{"compound": "wurtzite GaN", "system": "B-for-Ga substitution paired with interstitial Ga, charge state +1", "method": "r2SCAN meta-GGA", "Bader effective charge of an individual Ga atom at a distance of 3.1 Å from the defect center [e]": 1.62, "N Bader charge (mean of 4 atoms, 3.2 Å from defect centre) [e]": -1.60, "Bader effective charge of an individual Ga atom at a distance of 3.5 Å from the defect center [e]": 1.63}
{"compound": "InGaZnO4", "space_group": "P2/m", "system": "F interstitial defect paired with a H interstitial defect, Ga and Zn ordered in rows, charge 0, atom: Ga with 5 O at 1.90 to 2.08 Å and 1 F at 1.93 Å, 1.9 Å from the defect", "method": "r2SCAN meta-GGA", "ground-state Bader charge of Ga [e]": 1.99, "defect-induced change in the Bader charge on gallium [e]": 0.06}